Simulation summary

- hexagonal NbRu (P-6m2): SevenNet-0 (machine-learned potential) E_form -0.05 eV atom⁻¹
- rhombohedral Na2TaNbO6 (R3): WC (remark: doubtful: it includes the strain energy of another functional's geometry) E_form -2.64 eV atom⁻¹
- WSiC2 (P3m1): DFT-PBE E_form 0.18 eV atom⁻¹
- cubic GaCu3 (Pm-3m): DFT (LDA) E_form -0.10 eV atom⁻¹
- D019 Zr3Al: PET-OMAD-S (machine-learned potential) E_form -0.29 eV atom⁻¹
- GeSb2Se2Te2, 2D form: PET-OMAD-S (machine-learned potential) (remark: doubtful: it includes the strain energy of another functional's geometry) E_form -0.15 eV atom⁻¹
- monoclinic YSc4AlN6 (C2): DFT-PBE E_form -1.63 eV atom⁻¹
- Mo2V2S7Se (P3m1): MACE-MPA-0 (machine-learned potential) (remark: doubtful: it includes the strain energy of another functional's geometry) E_form -0.80 eV atom⁻¹
- Lu2YAlO6 (I4/m): DFT-PBEsol E_form -3.16 eV atom⁻¹
- hexagonal Co2Pt2SiGe (P-6m2): DFT-PBE (remark: doubtful: it includes the strain energy of another functional's geometry) E_form -0.22 eV atom⁻¹
- trigonal ScI3 (scandium triiodide) (P-31m): PET-OMat-S+D3(BJ) (machine-learned potential) E_form -1.59 eV atom⁻¹; vs observed: ScI3 (FeCl3 type, R-3): formation enthalpy = -552 kJ/mol, or -1.43 eV/atom (298 K)
- monoclinic NbPtNi2Si4 (Pm): DFT-PBEsol E_form -0.46 eV atom⁻¹
- tetragonal YInN2 (P4/mmm): DFT-PBEsol E_form -0.86 eV atom⁻¹
- rhombohedral Co3PtSi4 (R3): DFT-r2SCAN (remark: doubtful: it includes the strain energy of another functional's geometry) E_form -0.41 eV atom⁻¹
- orthorhombic ordered NiGe0.5Si0.5 (Pmc21): RPBE (remark: doubtful: it includes the strain energy of another functional's geometry) E_form -0.31 eV atom⁻¹
- monoclinic VMoSi4 (C2/m): SCAN (remark: doubtful: it includes the strain energy of another functional's geometry) E_form -0.41 eV atom⁻¹
- orthorhombic Sb2Co2Al2O9 (Pbam): PBE+U E_form -2.15 eV atom⁻¹
- monoclinic Y2InAlN4 (P2/m): DFT-PBEsol E_form -1.11 eV atom⁻¹
- C54 TiGe2 (Fddd): SCAN (remark: doubtful: it includes the strain energy of another functional's geometry) E_form -0.48 eV atom⁻¹
- cubic SrVO3 (Pm-3m), spins ferromagnetic: DFT-PBEsol E_form -2.89 eV atom⁻¹
- tetragonal Ba2HgSnH8 (P4mm): PET-OMat-S (machine-learned potential) (remark: doubtful: it includes the strain energy of another functional's geometry) E_form -0.08 eV atom⁻¹
- tetragonal TaZr2N3 (I4/mmm): WC (remark: doubtful: it includes the strain energy of another functional's geometry) E_form -1.85 eV atom⁻¹
- monoclinic Mg4SnZnO6 (P2/m): SevenNet-l3i5 (machine-learned potential) E_form -2.03 eV atom⁻¹
- monoclinic CoNiSi2 (P21): PET-OMat-S (machine-learned potential) E_form -0.52 eV atom⁻¹
- half-Heusler TiNiSi: DFT-PBE E_form -0.77 eV atom⁻¹
- hexagonal TaMoCo4 (P-6m2): MACE-MPA-0 (machine-learned potential) E_form -0.12 eV atom⁻¹
- monoclinic ordered HfSe1.25Te0.75 (Cm), Cm ordering, 46% unlike pairs: optB88-vdW (remark: doubtful: it includes the strain energy of another functional's geometry) E_form -1.25 eV atom⁻¹
- GeSi4C4Sn (Imm2): MACE-MPA-0 (machine-learned potential) E_form 0.14 eV atom⁻¹
- tetragonal AgAsSe2 (P4/mmm): DFT-PBE E_form -0.01 eV atom⁻¹; vs observed: AgAsSe2 (phase not stated): formation enthalpy = -54.4 kJ/mol (298 K, EMF)
- rhombohedral ordered In0.5Ga1.5O3 (R32): SevenNet-l3i5 (machine-learned potential) E_form -1.73 eV atom⁻¹
- tetragonal Ba4HfZrPb2O12 (P4/mmm): DFT-r2SCAN (remark: doubtful: it includes the strain energy of another functional's geometry) E_form -2.76 eV atom⁻¹
- hexagonal Ni4InGe (P-6m2): PET-OMat-S (machine-learned potential) E_form -0.11 eV atom⁻¹